{"formula": "La4TeSe3At4", "sg": "Cm", "xc": "r²SCAN+D3(BJ)", "⟨d⟩ from the Te site to its 4 NNs [Å]": 3.089}
{"formula": "Hg₂CdMg₃Te₆", "sg": "C2/m", "xc": "DFT (PBEsol)", "⟨d⟩ from the Te site to its 4 NNs [Å]": 2.872}